Simulation summary

low-density a-InGaZnO₄ (ρ = 5.53 g/cm³), In atom (bonded to 6 O; 2.69 Å from the defect) at interstitial H (charge -1; as a hydroxyl; nearest metals In at 2.5 Å, In at 2.7 Å, Zn at 2.7 Å, In at 2.7 Å and In at 2.9 Å) | r2SCAN meta-GGA (remark: not checked against measurements; a learned potential made the glass; metals trap two of the electrons, and in HSE06 such forms are almost never as stable as charge +1; includes a lasting rearrangement of the glass; without the cell's charged background, about 0.2 eV higher per unit of positive charge; with the core hole its sign may differ) | initial-state In 1s core-level shift (CLS) from the mean In binding energy in the defect-free film -0.10 eV | initial-state ΔBE(In 1s) vs. the same atom without the defect -0.05 eV